First-principles data

Nb in Im-3m, Ti on Nb's site
functional: LAK + defect scattering theory
residual resistivity in the dilute limit: 1.12 μΩ cm per at.%

reaction CuI* + BH2* → Cu* + BH2I* on Cu(111)
functional: optB88-vdW//rev-vdW-DF2
remark: the same calculation in rev-vdW-DF2 missed its lab check; no saddle was found on the path; a reactant or product has no intact minimum
energy of the proposed path's top above the separately adsorbed reactants: 0.24 eV

elementary step cyclo[C(CH2CH2)CH(O)CHCHCHCH]* → cyclo[C(CH2CH)CH(O)CHCHCHCH]* + H* on the Ru(10-11) surface
functional: r²SCAN+rVV10//rev-vdW-DF2
remark: the same calculation in rev-vdW-DF2 missed its lab check
activation barrier from the adsorbed reactant: 0.30 eV

aqueous SiH2(OH)-SnH3 + HF2⁻ reaction (Si–Sn cleavage, SiGeSn cluster model), 3 additional explicit water molecules, 1 M etchant, direct pathway without adduct formation
functional: ωB97M-V/SMD//B3LYP-D4
remark: this method missed its lab check
electronic energy of the reactant complex relative to the separated reactants: -34.9 kJ/mol
electronic energy of the first transition state relative to the separated reactants (Si-F forms, Si-Sn breaks and 2 H transfers): 4.4 kJ/mol
electronic energy of the first intermediate relative to the separated reactants (with the bond broken and a new group on the center): -67.2 kJ/mol
electronic energy of the second transition state relative to the separated reactants (Si-F forms and H transfer): -52.2 kJ/mol
electronic energy of the second intermediate relative to the separated reactants (with the bond broken and a new group on the center): -76.5 kJ/mol
electronic energy of the third transition state relative to the separated reactants (H transfer): -68.4 kJ/mol

rutile (titanium(IV) oxide), Ag substituting for Ti, total spin moment of 0 μB in the -1 charge state and 1 μB in the -2 charge state, with a metastable structure in the -2 charge state
functional: r²SCAN + one-dimensional multiphonon theory with HSE06 coupling
remark: the spin is unsure; a lower electronic state was found; depends on the cell's size; depends on where the coupling is taken; such values missed their lab check badly, and real capture can be far faster
direct multiphonon capture cross-section at 300 K (electron capture at charge -1): 2e-17 cm²

clean W(110) surface, reaction C2H3O2* + H2 → AcOH + H* at a full inhibitor layer of acetic acid (bound by AcOH → C2H3O2* + ½ H2; 7.4 per nm²), slab cell with a surface area of 1.48 nm²
functional: optB88-vdW//r²SCAN+rVV10
remark: r2SCAN+rVV10 missed its lab check on layers' densities and losses
activation barrier (from the adsorbed state): 1.76 eV
transition-state energy (relative to the separated reactants): 1.70 eV
largest barrier from a minimum on the path itself: 1.64 eV
reaction energy (from the separated reactants to the adsorbed products): 1.05 eV
reaction energy (from the separated reactants to the separated products): 1.80 eV
desorption energy of the gaseous product: 0.75 eV

gallium(III) antimonide in F-43m, No. 216, Al on Ga's site at the antiphase boundary on (110), defect charge of 0
functional: PBEsol on rescaled r²SCAN geometries (VASP)
remark: not checked against measurements
segregation energy (on the site nearest the fault plane, negative if bound): 0.127 eV
segregation energy (on the lowest site near the fault, negative if bound): 0.003 eV

pristine TiN(100), Cl atom (bonded to Ti of the surface) of the adsorbed product of the step MoO2Cl2 → MoO2Cl* + Cl*, at a coverage of 0.86/nm²
functional: r²SCAN on r²SCAN+rVV10 geometries
remark: the product may have lower forms
Bader charge of Cl (ground state): -0.67 e
Bader charge of Cl (with the core hole, counting its charge): 0.00 e
adsorbate's gain of Bader electrons with the core hole (which overstates the charge transfer): 0.45

wurtzite ZnO in P63mc, Mg on Zn's site next to a vacancy of Zn, charge +1, spin 3/2, about Cs symmetry, nucleus: Zn with 4 O at 1.94 to 2.00 Å, 2.0 Å from the atom with the most spin, mean of 2 alike, the higher in isotropic coupling's size of 2 such
functional: r²SCAN on HSE06 geometries
remark: the isotropic part lacks core polarization
isotropic ⁶⁷Zn hyperfine coupling a: -7.02 MHz
axial ⁶⁷Zn hyperfine coupling b (A∥ = a + 2b): -0.70 MHz

the aqueous cleavage of the Si-N bond of Si(NH2)2F-NHSiH3 (a cluster model of silicon nitride) by acid hydrolysis with H3O⁺, 2 further explicit waters, etchant at 1 mol/L, associative path
functional: PBE0-D3(BJ)/SMD//B3LYP-D4
remark: this method missed its lab check; probably overstates the barrier, as another protonated group would leave first; another path, with a much lower barrier, may be taken instead; ωB97M-V's Si-N barriers are far below those from measured etch rates
Gibbs energy barrier at 25 °C (largest rise from the reactants or any minimum reached first): 40.5 kJ/mol
log10 of the Eyring rate per bond in s⁻¹ (25 °C, 1 mol/L of etchant): 5.7

N_O in amorphous In-Ga-Zn-O (In:Ga:Zn = 3:1:1), parent site O, CN = 4: Ga 2.00 Å, In 2.19 Å, In 2.32 Å, In 2.34 Å, Fermi level: CBM, references: ½N2, ½O2
functional: DD-PBE0
remark: a learned potential made the glass; not checked against measurements, and a related check on crystals missed; one site in one model
formation energy (charge +1): 6.06 eV
formation energy (charge -1): 3.82 eV

amorphous InGaZnO_x (In/Ga/Zn molar ratio 2/1/1), O atom (bonded to 1 Ga and 2 Zn at 1.84 to 1.99 Å), quenched structure 6, no defects
functional: r²SCAN
remark: such values missed their lab check; a learned potential made the glass
quadrupole coupling C_Q of ¹⁷O: 3.98 MHz
field-gradient asymmetry η: 0.59

monoclinic (P21/c) Hf0.5Zr0.5O2 with Mg on 6.25% of the cation sites and compensating vacancies on 3.12% of the O sites, stress-free, one quasi-random Hf15Zr15Mg2O62 cell
functional: HSE06 on r²SCAN+rVV10 geometries
remark: not checked against measurements
highest filled level relative to the polar Pca21 phase's (aligned at the anions): -0.04 eV
lowest empty level relative to the polar Pca21 phase's (aligned at the anions): -0.16 eV

solid Ti(C8H13O3)2(OiPr)2 (C8H13O3 has SMILES CC([O-])=CC(=O)OC(C)(C)C), molecular crystal, space group C2/c, 2 formula units per primitive cell, hypothetical packing copied from the Zr analogue, an ordered model of a disordered crystal
functional: rev-vdW-DF2
density: 1.224 g/cm³
lattice constant along the unique axis: 14.822 Å

isolated neutral H–Pt diatomic system, lowest state found, impact parameter b = 0, vs. E_cm
functional: scalar-relativistic r²SCAN
remark: not checked against measurements; lacks spin-orbit coupling, which matters here
distance of closest approach (at 1 eV): 1.080 Å
distance of closest approach (at 3 eV): 1.025 Å
distance of closest approach (at 10 eV): 0.904 Å
distance of closest approach (at 30 eV): 0.742 Å
distance of closest approach (at 100 eV): 0.543 Å

boron nitride in F-43m, No. 216, Si substituting for N, 1E20 defects/cc, defect charge -1, free-carrier scattering off
functional: HSE06 (partly with r²SCAN force constants) + T-matrix and Boltzmann transport
remark: the same calculation in r2SCAN missed its lab check on dopants that give free carriers; the defect's scattering is probably a little low
mean phonon-defect scattering rate (3 THz): 0.074 ns⁻¹
mean phonon-defect scattering rate (4 THz): 0.25 ns⁻¹
mean phonon-defect scattering rate (6 THz): 1.5 ns⁻¹
mean phonon-defect scattering rate (8 THz): 6.5 ns⁻¹
mean phonon-defect scattering rate (12 THz): 150 ns⁻¹
mean phonon-defect scattering rate (16 THz): 150 ns⁻¹